Simulation summary

- a-Ga₂O₃, Ga atom (bonded to 6 O; 2.54 Å from the defect) at interstitial H (charge +1; as a hydroxyl; nearest metals Ga at 2.5 Å, Ga at 2.5 Å, Ga at 2.6 Å, Ga at 2.8 Å and Ga at 2.8 Å): HSE06 on r²SCAN geometries (remark: such values missed their lab check; a learned potential made the glass) nuclear quadrupole coupling constant C_Q of ⁷¹Ga -10.4 MHz
- amorphous In-Ga-Zn oxide (In:Ga:Zn = 2:3:1), Ga atom (bonded to 4 O; 3.62 Å from the defect) at interstitial H (charge +1; as a hydroxyl; nearest metals Ga at 2.6 Å, Ga at 2.6 Å, In at 2.7 Å, Zn at 2.8 Å and Ga at 2.8 Å): LAK on r²SCAN geometries (remark: such values missed their lab check; a learned potential made the glass; includes a lasting rearrangement of the glass) nuclear quadrupole coupling constant C_Q of ⁷¹Ga 20.4 MHz
- amorphous Ga-Zn oxide (Ga:Zn = 5:1), Ga atom (neighbours O at 1.82, 1.83, 1.84 and 1.93 Å; nearest metal Ga at 3.05 Å; 2.35 Å from the defect) at an O vacancy (charge +2; the missing O was bonded to 2 Ga and 1 Zn; nearest metals Ga at 1.6 Å, Ga at 2.4 Å, Zn at 2.8 Å, Ga at 3.4 Å and Ga at 3.6 Å): HSE06 on r²SCAN geometries (remark: such values missed their lab check; a learned potential made the glass) nuclear quadrupole coupling constant C_Q of ⁷¹Ga 23.3 MHz, electric field gradient asymmetry parameter 0.44
- amorphous phase of In-Ga-Zn-O with 1:4:1 cation stoichiometry, Ga atom (bonded to 5 O; 3.87 Å from the defect) at an O vacancy holding two H (charge 0; as two H on metals; the missing O was bonded to 1 In, 1 Ga and 2 Zn; nearest metals Zn at 1.9 Å, Zn at 2.0 Å, In at 2.2 Å, Ga at 2.3 Å and Ga at 3.6 Å): LAK on r²SCAN geometries (remark: such values missed their lab check; a learned potential made the glass; includes a lasting rearrangement of the glass) nuclear quadrupole coupling constant C_Q of ⁷¹Ga 14.5 MHz